First-principles data

With r2SCAN+rVV10, we obtain for RbFeZnAs2 (I-4m2, tetragonal) a magnetic moment of 0.00 μB/atom.
Calculations on SrCoO2 (Cmcm, orthorhombic) with r2SCAN+U yield a magnetic moment of 0.00 μB/atom.
Calculations on InCr2VS6 (R-3, rhombohedral) with r2SCAN+rVV10 yield a magnetic moment of 0.80 μB/atom.
Calculations on Li3SrTaO5 (P-1) with DFT-r2SCAN yield a magnetic moment of 0.00 μB/atom.
Calculations on Na3LiRe4O16 (P1, triclinic) with DFT-HSE06 yield a magnetic moment of 0.00 μB/atom.
Calculations on LaYMgO4 (P4/nmm, tetragonal) with DFT-r2SCAN yield a magnetic moment of 0.00 μB/atom.
Calculations on BaPtSi (P213, cubic) with DFT-r2SCAN yield a magnetic moment of 0.00 μB/atom.
Calculations on MnHg2 (P6/mmm, hexagonal) with DFT-PBE yield a magnetic moment of 0.00 μB/atom.
Calculations on Na5V2F9 (Cm) with r2SCAN+U yield a magnetic moment of 0.00 μB/atom.
Calculations on BiSF (R-3m, rhombohedral) with r2SCAN+D4 yield a magnetic moment of 0.00 μB/atom.
With r2SCAN+U, we obtain for Ag3Fe2O5 (C2/m, monoclinic) a magnetic moment of 0.00 μB/atom.
With r2SCAN+rVV10, we obtain for PtRh2O4 (P2/m, monoclinic) a magnetic moment of 0.00 μB/atom.
With r2SCANh, we obtain for NaLiS (P213, cubic) a magnetic moment of 0.00 μB/atom.
Calculations on Li2HgS2 (I4/mmm, tetragonal) with DFT-PBEsol yield a magnetic moment of 0.00 μB/atom.
With r2SCANh, we obtain for BaAgO2Br (Cmcm, orthorhombic) a magnetic moment of 0.00 μB/atom.
Calculations on YCuMn2O6 (Pmn21, orthorhombic) with DFT-r2SCAN yield a magnetic moment of 0.60 μB/atom.